At the PBEsol at r2SCAN's lattice level, the Ti-H pair (Ti_Hf–H_i) in ferroelectric orthorhombic hafnium dioxide (q = 0, point group C1) shows a d(H–O) at the defect of 0.988 Å and a H...O separation between the hydrogen of the defect and the closest acceptor it points towards of 2.049 Å.